Simulation summary

According to transition-state theory on optB88-vdW//r²SCAN+rVV10, the reaction Ru(tmm)(CO)3 → Ru(tmm)(CO)2* + CO (Ru(tmm)(CO)3 = tricarbonyl(trimethylenemethane)ruthenium) at a full inhibitor layer of acetic acid (bound by AcOH + OH* → C2H3O2* + H2O; 6.7 per nm²) on amorphous HfO2 with 6.7×10¹⁴ OH/cm² (1.19 nm² cell, gas at 10 Pa) (remark: not checked against measurements; a structure isn't fully relaxed; a surface atom is drawn up, over an unknown barrier; from a constrained structure, not a true saddle; one patch of a glass that a learned potential made; other bonds change too; the final products' energy is unknown; with estimated vibrations) has a log10 of the net rate per site in s⁻¹, ignoring competing reactions (150 °C) of -44.9, a log10 of the net rate per site in s⁻¹, ignoring competing reactions (250 °C) of -36.4 and a log10 of the net rate per site in s⁻¹, ignoring competing reactions (350 °C) of -30.6.
According to transition-state theory on r²SCAN+rVV10, the reaction [C4H7O]* + Ru(tmm)(CO)3 → [C4H7O]Ru(tmm)(CO)2* + CO (Ru(tmm)(CO)3 = tricarbonyl(trimethylenemethane)ruthenium) at a full inhibitor layer of butanal (bound by butanal → C4H7O* + ½ H2; 5.6 per nm²), less one molecule per cell, on bare TiN(100) (1.78 nm² cell, gas at 10 Pa) (remark: not checked against measurements; from a constrained structure, not a true saddle; with estimated vibrations) has a log10 of the net rate per site in s⁻¹, ignoring competing reactions (150 °C) of -23.4, a log10 of the net rate per site in s⁻¹, ignoring competing reactions (250 °C) of -19.4 and a log10 of the net rate per site in s⁻¹, ignoring competing reactions (350 °C) of -16.6.